Simulation summary

| Compound | System | Theory | Remark | Result |
|---|---|---|---|---|
| hydroxylated monoclinic ZrO2(-111), with 4.5 bridging OH per nm² | C atom (bonded to 3 H and C; one of 4 alike) of intact adsorbed Hf(NEtMe)4, coverage 0.75 per nm² | HSE06 ΔSCF on r2SCAN+rVV10 geometries | its lab check passed, but had no case like this; at best metastable, as a reacted form is lower; a bond of the surface opens | EB(C 1s) (adsorbate-free surface E_vac = 0, calibrated to one experimental line) 289.39 eV |
| uncovered (0001) face of cobalt | C atom (bonded to 3 H and C) of intact adsorbed EtI, areal coverage of 1.19 per square nanometer | RPBE ΔSCF on r2SCAN+rVV10 geometries | its lab check passed, but had no case like this; at best metastable, as a reacted form is lower; the hole is probably overscreened in this small cell | C 1s core-level binding energy relative to EF (calibrated against one experimental peak) 285.03 eV |
| uncovered (111) face of palladium | C atom (bonded to 3 C and Ru) of intact adsorbed Ru(EtCp)2, areal coverage of 0.95 per square nanometer | PBEsol ΔSCF on r2SCAN+rVV10 geometries | its lab check passed, but had no case like this; partly dissociated, with a bond stretched by over 18% | C 1s core-level binding energy relative to EF (calibrated against one experimental peak) 284.71 eV |
| (101) face of alpha-cristobalite SiO₂ carrying 4.9 hydroxyls per square nanometre as single silanols | C atom (bonded to H, 2 C and Sr; one of 10 alike) of intact adsorbed SrCp2, areal coverage of 0.61 per square nanometer | r2SCAN ΔSCF on r2SCAN+rVV10 geometries | its lab check passed, but had no case like this | EB(C 1s) (adsorbate-free surface E_vac = 0, calibrated to one experimental line) 288.33 eV |
| hydroxylated rutile SnO2(110), with 4.7 terminal OH and 4.7 bridging OH per nm² | C atom (in C2F3O2; bonded to 3 F and C) of the adsorbed product of the step OH* + CF3COOH → O2CCF3* + H2O, coverage 0.78 per nm² | PBEsol ΔSCF on r2SCAN+rVV10 geometries | its lab check passed, but had no case like this; the product may have lower forms | EB(C 1s) (adsorbate-free surface E_vac = 0, calibrated to one experimental line) 296.94 eV |
| amorphous HfO2 with 6.7 F per nm² | C atom (bonded to H, 2 C and Ru, and to Hf of the surface) of intact adsorbed Ru(EtCp)2, coverage 0.84 per nm² | PBEsol ΔSCF on r2SCAN+rVV10 geometries | its lab check passed, but had no case like this; one small patch, and a learned potential made the glass; the surface is metastable, as it has a lower form | EB(C 1s) (adsorbate-free surface E_vac = 0, calibrated to one experimental line) 290.20 eV |
| bare β-Si3N4(0001) | C atom (bonded to 3 H and N; one of 6 alike) of intact adsorbed SiH(NMe2)3, coverage 0.67 per nm² | r2SCAN ΔSCF on r2SCAN+rVV10 geometries | its lab check passed, but had no case like this; the surface is metastable, as it has a lower form; at best metastable, as a reacted form is lower | EB(C 1s) (adsorbate-free surface E_vac = 0, calibrated to one experimental line) 291.61 eV |
| hydroxylated α-Al2O3(1-102), with 4.1 terminal OH and 4.1 bridging OH per nm² | C atom (bonded to H and 2 C; one of 5 alike) of intact adsorbed aniline, coverage 0.82 per nm² | PBEsol ΔSCF on r2SCAN+rVV10 geometries | - | EB(C 1s) (adsorbate-free surface E_vac = 0, calibrated to one experimental line) 289.71 eV |
| pristine anatase TiO₂(101) | C atom (bonded to 3 H and C) of intact adsorbed EtSH, areal coverage of 0.86 per square nanometer | PBEsol ΔSCF on r2SCAN+rVV10 geometries | its lab check passed, but had no case like this | EB(C 1s) (adsorbate-free surface E_vac = 0, calibrated to one experimental line) 290.36 eV |
| Si(100)-(2×1), with one NH2 and one H on each dimer, and every NH2 on the same side of the row | C atom (bonded to 3 H and C; one of 3 alike) of intact adsorbed AlEt3, coverage 0.85 per nm² | HSE06 ΔSCF on r2SCAN+rVV10 geometries | its lab check passed, but had no case like this | EB(C 1s) (adsorbate-free surface E_vac = 0, calibrated to one experimental line) 288.53 eV |
| hydroxylated wurtzite ZnO(0001), with 5.6 bridging OH per nm² | C atom (in C2H5; bonded to 2 H and C, and to Zn of the surface) of reacted GaEt3 (split into C4H10Ga (on O) and C2H5 (on Zn)), coverage 0.92 per nm² | r2SCAN ΔSCF on r2SCAN+rVV10 geometries | its lab check passed, but had no case like this; the slab has an unscreened polarization field; the slab's own field lowers the top's lines by roughly 0.2 eV against the substrate's; other products may be lower | EB(C 1s) (adsorbate-free surface E_vac = 0, calibrated to one experimental line) 286.24 eV |
| bare GaAs (110) substrate | C atom (bonded to 3 H and Pt; C-Pt 2.03 Å) of intact adsorbed Pt(MeCp)Me3, areal coverage of 0.74 per square nanometer | HSE06 ΔSCF on r2SCAN+rVV10 geometries | its lab check passed, but had no case like this; partly dissociated, with a bond stretched by over 18%; less sure, as electrons probably drifted into a level that the hole pulls down | EB(C 1s) (adsorbate-free surface E_vac = 0, calibrated to one experimental line) 289.62 eV |
| hydroxylated (111) surface of bixbyite-type In₂O₃ with a bridging OH coverage of 3.4 nm⁻² | C atom (in C5HF6O2; bonded to 3 F and C; C-F 1.33 to 1.37 Å, C-C 1.54 Å) of reacted hexafluoroacetylacetone (enol) (split into C5HF6O2 (on In) and H (on O)), areal coverage of 0.56 per square nanometer | PBEsol ΔSCF on r2SCAN+rVV10 geometries | its lab check passed, but had no case like this; other products may be lower; less sure, as electrons probably drifted into a level that the hole pulls down | EB(C 1s) (adsorbate-free surface E_vac = 0, calibrated to one experimental line) 296.73 eV |
| bare Ge(100), with buckled dimers (p(2×2)) | C atom (in C2H6N; bonded to 3 H and N; one of 2 alike) of the adsorbed product of the step ZrCp(NMe2)3 → Zr(C5H5)(NMe2)2* + NMe2*, coverage 0.78 per nm² | PBEsol ΔSCF on r2SCAN+rVV10 geometries | its lab check passed, but had no case like this; the product may have lower forms | EB(C 1s) (adsorbate-free surface E_vac = 0, calibrated to one experimental line) 289.85 eV |
| uncovered (111) face of rhodium | C atom (in C4CrO4; bonded to O and Cr) of reacted Cr(CO)6 (split into C4CrO4 (on Rh) and 2 × CO (on Rh)), areal coverage of 1.01 per square nanometer | RPBE ΔSCF on r2SCAN+rVV10 geometries | its lab check passed, but had no case like this; other products may be lower | C 1s core-level binding energy relative to EF (calibrated against one experimental peak) 285.15 eV |
| uncovered (111) face of aluminum | C atom (bonded to H, O and 2 C) of intact adsorbed AlMe2(OiPr), areal coverage of 0.91 per square nanometer | r2SCAN ΔSCF on r2SCAN+rVV10 geometries | its lab check passed, but had no case like this | C 1s core-level binding energy relative to EF (calibrated against one experimental peak) 286.74 eV |
| zinc-blende ZnS(110) with one H₂S per outermost Zn, two thirds intact and one third as SH + H | C atom (in C2H5Zn; bonded to 3 H and C) of the adsorbed product of the step S-H* + ZnEt2 → S-ZnEt* + C2H6, areal coverage of 0.82 per square nanometer | PBEsol ΔSCF on r2SCAN+rVV10 geometries | its lab check passed, but had no case like this; the surface is metastable, as it has a lower form; the product may have lower forms | EB(C 1s) (adsorbate-free surface E_vac = 0, calibrated to one experimental line) 288.82 eV |
| bare Pt(111) | C atom (in CO; bonded to O, and to 3 Pt of the surface; one of 2 alike) of the adsorbed product of the step Co(C5H5)(CO)* → Co(C5H5)* + CO* (earlier: CoCp(CO)2 dissociates at its bond to CO), coverage 0.94 per nm² | r2SCAN ΔSCF on r2SCAN+rVV10 geometries | its lab check passed, but had no case like this; the program warned about the relaxation's electronic state; the product may have lower forms | C 1s core-level binding energy relative to EF (calibrated against one experimental peak) 285.76 eV |
| uncovered (110) face of molybdenum | C atom (bonded to 2 H, N and C; one of 4 alike) of intact adsorbed Zr(NEtMe)4, areal coverage of 0.65 per square nanometer | r2SCAN ΔSCF on r2SCAN+rVV10 geometries | its lab check passed, but had no case like this | C 1s core-level binding energy relative to EF (calibrated against one experimental peak) 285.62 eV |
| bare Ru(0001) | C atom (in C5O5W; bonded to O and W; one of 3 alike) of the adsorbed product of the step W(CO)6 → W(CO)5* + CO*, coverage 0.99 per nm² | PBEsol ΔSCF on r2SCAN+rVV10 geometries | its lab check passed, but had no case like this; the product may have lower forms | C 1s core-level binding energy relative to EF (calibrated against one experimental peak) 285.92 eV |
| bare AlN (101̄0) substrate | C atom (in C2H6N; bonded to 3 H and N; C-N 1.46 Å) of reacted W(NtBu)2(NMe2)2 (split into C10H24N3W (on Al and N) and C2H6N (on Al)), areal coverage of 0.59 per square nanometer | r2SCAN ΔSCF on r2SCAN+rVV10 geometries | its lab check passed, but had no case like this; other products may be lower | EB(C 1s) (adsorbate-free surface E_vac = 0, calibrated to one experimental line) 289.82 eV |
| bare Cu(111) | C atom (bonded to 3 H and C; 6.6 Å above the adsorbate-free surface's top heavy atom) of intact adsorbed Si(OEt)4, coverage 0.67 per nm² | RPBE ΔSCF on r2SCAN+rVV10 geometries | its lab check passed, but had no case like this; a charge-transfer final state, so the main line may lie higher | C 1s core-level binding energy relative to EF (calibrated against one experimental peak) 286.37 eV |
| clean, distorted cubic TaN(100) surface | C atom (bonded to 2 H, C and S) of intact adsorbed BuSH, areal coverage of 0.65 per square nanometer | PBEsol ΔSCF on r2SCAN+rVV10 geometries | its lab check passed, but had no case like this; the thin slab distorts; the surface is metastable, as it has a lower form; the slab is probably too thin, so it may be 0.4 eV off | C 1s core-level binding energy relative to EF (calibrated against one experimental peak) 286.10 eV |
| bare In₀.₅Ga₀.₅As (110) substrate | C atom (bonded to 3 H and Si; one of 2 alike) of intact adsorbed SiMe2(NMe2)2, areal coverage of 0.69 per square nanometer | PBEsol ΔSCF on r2SCAN+rVV10 geometries | its lab check passed, but had no case like this; the alloy is an ordered stand-in | EB(C 1s) (adsorbate-free surface E_vac = 0, calibrated to one experimental line) 289.44 eV |